{"compound": "C10H16Cl2N4O8", "space_group": "P-1, no. 2", "method": "r2SCAN+rVV10", "mean Bader charge (C) [e]": 0.45, "mean Bader charge (H) [e]": 0.17, "mean Bader charge (O) [e]": -1.05, "mean Bader charge (N) [e]": -1.34, "mean Bader charge (Cl) [e]": 3.30}
{"compound": "B2Co5FeZn2", "space_group": "P4/mbm, no. 127", "method": "r2SCAN", "nearest neighbours (Co–B) [Å]": 2.01, "nearest neighbours (Fe–Co) [Å]": 2.39, "nearest neighbours (Zn–B) [Å]": 2.43}